{"compound": "columbium", "space_group": "#229", "system": "Cl diffusing interstitially", "method": "r²SCAN+rVV10 on rescaled r²SCAN geometries", "remark": "not checked against measurements", "migration barrier for 3D diffusion without ZPE correction [eV]": 1.08, "migration energy Em for three-dimensional diffusion including r2SCAN ZPE [eV]": 1.06}
{"compound": "Si(100)-2×1 fully covered by Cl-Si-Si-Cl dimers", "system": "one impact of a neutral 5 eV Cl atom, normal incidence, impact parameter 1.91 Å to Si (1.2 Å below the top) and 0.14 Å to another Si (2.5 Å below the top), slab at 0 K, depths below the host's highest atom, negative above it", "method": "r²SCAN molecular dynamics", "remark": "one trajectory, not a mean", "nearest-neighbor distance of the projectile at t = 299.7 fs [Å]": 2.15}
{"compound": "solid Au(C12H27P)(C6H9) (C12H27P has SMILES CC(C)(C)P(C(C)(C)C)C(C)(C)C, C6H9 has SMILES [C-]#CC(C)(C)C)", "system": "molecular crystal, space group No. 33, 4 formula units per primitive cell", "method": "rev-vdW-DF2", "remark": "this method missed its lab check on differences between like compounds; this functional's sublimation energies depend on the pseudopotentials", "magnitude of the static lattice energy (vibrations neglected) [kJ mol⁻¹]": 144.8, "molar enthalpy of sublimation at T = 298 K [kJ mol⁻¹]": 141.4, "energy cost of breaking up the lattice into free molecules without geometry relaxation [kJ mol⁻¹]": 150.2, "energy change upon gas-phase geometry optimization of a molecule extracted from the crystal [kJ mol⁻¹]": -5.5}
{"compound": "Si2CN4", "space_group": "Aea2", "system": "Ru on C's site, with the pure elements as reservoirs", "method": "HSE", "remark": "a hybrid suits this metal reservoir poorly; not checked against measurements", "defect formation energy E^f for a mid-gap Fermi level [eV]": 4.97, "lowest-formation-energy charge state at midgap [e]": -1, "defect formation energy ΔHD,q (q = +2, EF = EV) [eV]": 3.02, "defect formation energy ΔHD,q (q = +1, EF = EV) [eV]": 3.06, "defect formation energy ΔHD,q (q = 0, EF = EV) [eV]": 5.04, "defect formation energy ΔHD,q (q = -1, EF = EV) [eV]": 7.86}
{"compound": "sphalerite zinc monoselenide", "system": "vacancy on the Zn sublattice (VZn), lowest-energy configuration for each charge state", "method": "r²SCAN", "remark": "not checked against measurements", "triply degenerate eigenvalue of the elastic dipole tensor (q = -2, EF = Ev, > 0 for dilatation of the crystal) [eV]": -5.2}
{"compound": "a-InGaZnO (In:Ga:Zn = 1:2:1)", "system": "O atom (bonded to 1 In and 2 Ga; to 1 In, 2 Ga and 1 Zn without the defect; 2.56 Å from the defect) at an O vacancy holding one H (charge -1; as H on metal; the missing O was bonded to 2 In, 1 Ga and 1 Zn; nearest metals Zn at 1.9 Å, In at 2.3 Å, In at 2.3 Å, Ga at 2.5 Å and In at 3.4 Å)", "method": "r²SCAN", "remark": "such values missed their lab check; a learned potential made the glass; it may ionize in a larger cell; metals trap two of the electrons, and in HSE06 such forms are almost never as stable as charge +1", "oxygen-17 quadrupolar coupling C_Q [MHz]": 4.97, "ηQ": 0.52}
{"compound": "a Si vacancy with added 4 H near the interface of SiO2 on the polar faces of 4H-SiC", "system": "0.7 Å into the 4H-SiC from interface 1, the Si face, (0001), of 4H-SiC against SiO2", "method": "r²SCAN", "remark": "one site in one model; one charge is only metastable; the defect moves or rebonds away from this site; includes a wider rearrangement of the stack; its depth differs with its charge; a broken-symmetry spin state; the same calculation in HSE06 missed its lab check", "thermodynamic transition level ε(+3/+2) relative to the 4H-SiC valence band maximum [eV]": -1.90}
{"compound": "a-GaZnO (Ga:Zn = 1:1)", "system": "O atom (neighbours Ga at 1.85 Å (which has 4 O), Ga at 1.89 Å (3 O), Ga at 1.97 Å (5 O); 2.77 Å from the defect) at an O vacancy holding one H (charge 0; as H on metal; the missing O was bonded to 3 Ga; nearest metals Ga at 1.6 Å, Ga at 2.0 Å, Ga at 2.1 Å, Zn at 3.2 Å and Zn at 3.3 Å)", "method": "LAK on r²SCAN geometries", "remark": "a learned potential made the glass; it may ionize in a larger cell; this form is never the stable one in HSE06", "s-orbital spin population in the atom's PAW sphere [electrons]": 0.008, "p component of the local spin magnetization in the PAW sphere [electrons]": 0.071}
{"compound": "beryllium monoxide", "space_group": "#186", "system": "(0001) cleavage, wz, cut across a 1.65 Å interplanar spacing, Be/O terminations on opposite sides", "method": "r²SCAN", "remark": "on a k-mesh that may miss the band edges", "calculated bandgap at a rigid opening displacement of 0.15 Å [eV]": 8.06, "calculated bandgap at a rigid opening displacement of 0.3 Å [eV]": 7.18, "calculated bandgap at a rigid opening displacement of 0.45 Å [eV]": 6.14, "calculated bandgap at a rigid opening displacement of 0.6 Å [eV]": 5.05, "calculated bandgap at a rigid opening displacement of 0.8 Å [eV]": 3.66, "calculated bandgap at a rigid opening displacement of 1.05 Å [eV]": 2.18}
{"compound": "a-GaZnO (Ga:Zn = 5:1)", "system": "O atom (neighbours Ga at 1.84 Å (which has 4 O), Ga at 1.91 Å (5 O), Ga at 1.98 Å (5 O)), defect-free, melt-quenched sample 5, broadened by 1 eV, energy scale aligned to the experimental peak of ZnO", "method": "LAK with a full core hole on r²SCAN geometries", "remark": "not checked against measurements; a learned potential made the glass", "oxygen K-edge photoabsorption cross section at peak 1 of 3 [Mb]": 1.56, "σ_abs at O K-edge peak 2 of 3 [Mb]": 0.54, "peak absorption cross section σ_peak at the oxygen K edge (3rd peak out of 3) [Mb]": 0.53}
{"compound": "4H-carborundum", "system": "Al-Si pair (AlSi–SiC), 4H polytype, charge 0, spin 1/2, on the quasi-cubic site of C and the quasi-cubic site of Si, about C3v symmetry, nucleus: Si with 3 Si at 2.16 to 2.17 Å and 1 Al at 2.36 Å, part of the defect and with the most spin", "method": "r²SCAN on HSE06 geometries", "remark": "the isotropic part lacks core polarization", "Fermi-contact hyperfine coupling a for silicon-29 [MHz]": -145, "silicon-29 dipolar hyperfine coupling constant (A∥ − A_iso)/2 [MHz]": -60.1}
{"compound": "wurtzite AlN", "space_group": "P63mc", "system": "Li on Al's site next to a vacancy of N, charge +2, spin 1/2, about Cs symmetry, nucleus: Al with 4 N at 1.86 to 1.90 Å, 1.9 Å from the atom with the most spin, mean of 2 alike", "method": "HSE", "remark": "the isotropic part lacks core polarization", "smallest-magnitude principal value of the ²⁷Al hyperfine tensor [MHz]": -24.1, "²⁷Al principal hyperfine constant Aii (middle in magnitude) [MHz]": -26.7, "aluminum-27 A-tensor principal value with the largest magnitude [MHz]": -27.7}
{"compound": "α-quartz silicon(IV) oxide", "system": "C-Ge pair (CSi–GeSi), spin magnetic moments of 1 and 0 μB in charge states +1 and 0, respectively", "method": "r²SCAN", "remark": "one vibration describes it poorly; from an extrapolated curve; such barriers missed their lab check, and real ones can be far lower", "hole capture barrier Eb (classical, CCD, initial charge state q = 0) [eV]": 0.78, "Marcus activation energy for hole capture by the defect in charge state 0 [eV]": 0.52}
{"compound": "α-gallium mononitride", "system": "Fe-Be pair (Fe_Ga–Be_i), lowest-energy configuration for each charge state", "method": "DD-r²SCAN", "remark": "not checked against measurements", "lowest eigenvalue of the elastic dipole tensor in charge state 0 (positive for lattice expansion) [eV]": 8.9, "median of the three elastic dipole tensor eigenvalues for the defect with charge 0 (positive when the crystal tends to expand) [eV]": 14.1, "highest principal component of the elastic dipole tensor, P_max (charge state 0, positive for expansion of the host) [eV]": 18.3}
{"compound": "β-Si3N4(0001) surface with 6.0 F atoms and 6.0 NH groups per nm²", "system": "etch step (*N)2(*NH)SiF + HF(g) + HF(g) → (*N)(*NH)SiF2 + *NH + HF(g) (HF breaking the Si-N back bond (to *N), with a second HF as the proton's relay), computational cell spanning 1.50 nm² in the surface plane", "method": "r²SCAN+rVV10", "remark": "the product has a lower form", "dipole moment change Δμz per cell (z pointing out of the surface, after minus before the step, any volatile product removed) [e Å]": 0.01}
{"compound": "rock salt AlN with Be on 8.33% of the cation sites and Sn on 8.33% of the cation sites", "system": "stress-free, one quasi-random Al40Be4Sn4N48 cell", "method": "r²SCAN+rVV10", "effective coordination number of N": 5.6, "mean bond length of nitrogen atoms [Å]": 2.015}